{"formula": "Pt-Sn compound Pt8Sn", "sg": "I4/mmm", "xc": "SevenNet-l3i5 (machine-learned potential)", "bulk modulus K [GPa]": 221}
{"formula": "Y2Se2Te", "sg": "Immm", "xc": "HSE12", "bulk modulus K [GPa]": 43}
{"formula": "Ga2InAs2Sb", "sg": "Cm", "xc": "PET-OMat-S (machine-learned potential)", "bulk modulus K [GPa]": 50}
{"formula": "Zn2HgSe2Te", "sg": "P3m1", "xc": "Stillinger-Weber (force field)", "bulk modulus K [GPa]": 62}
{"formula": "Nb-Rh-Cu-In compound NbRhCuIn", "sg": "F-43m", "xc": "PET-OMat-S (machine-learned potential)", "bulk modulus K [GPa]": 163}
{"formula": "Zn2HgO3", "sg": "C2/m", "xc": "PBEsol", "bulk modulus K [GPa]": 140}
{"formula": "Ca3Ba3AsP5", "sg": "R3", "xc": "PBEsol", "bulk modulus K [GPa]": 47}
{"formula": "Al8N2P4SbAs", "sg": "Amm2", "xc": "PET-OMAD-S (machine-learned potential)", "bulk modulus K [GPa]": 87}